r²SCAN predicts that NaBaAgSiO$_4$ in P$\bar{4}$2c has an average volume per atom of 14.4 A^3/atom.

G0W0@r²SCAN (with r²SCAN's spin-orbit coupling added) gives BiRuS in P2$_1$/c a calculated minimum direct band gap (G0W0+SOC) of 0.66 eV and a smallest vertical gap minus band gap by single-shot GW including spin-orbit effects of 0.02 eV.

r²SCAN gives LiAuIn3Pb in Cmcm a ΔE$_f$ of -0.21 eV/atom.

r²SCAN gives AlNbReO6 in Cmmm a G of 117 GPa and a Young's modulus of 304 GPa.

r²SCAN gives WIr$_2$ in Pnma an average volume per atom of 14.6 A^3/atom.

r²SCAN+rVV10 gives BaCu$_2$O$_4$ in C2/m a ΔE$_f$ of -1.43 eV/atom.

r²SCAN gives a neutral Co vacancy in CoNi3Al4 in Im-3m (Co-rich) a defect formation enthalpy ΔH$_f$ of 0.84 eV.

r²SCAN gives Rh$_4$Al$_3$Sn$_2$(001) surface in I4/mmm (slab: large) an E$_{ad}$ of H using r²SCAN of 0.25 eV.